First-principles data

RPBE gives O at a vacancy of Os near Os on Al's site in Os2Al3 (space group I4/mmm) (replacing one 2a Al atom) (remark: not checked against measurements; it's magnetic in only some functionals) a formation energy referenced to interstitial O beside a vacancy on the 2an Al site of -2.56 eV.